First-principles data

Within DFT (PBEsol), LaPt2Ni in P4/mmm is found to have a θ_D from the mean sound velocity of 261.8 K. Within HSE06 hybrid DFT, Ba5Cd in C2/m is found to have a θ_D from the mean sound velocity of 115.0 K. MnCoPt6 in P4mm was studied in MACE-MPA-0 (machine-learned potential), where its θ_D from the mean sound velocity equals 301.7 K. YGaO3 in Imma was studied in DFT (PBEsol), where its θ_D from the mean sound velocity equals 481.4 K.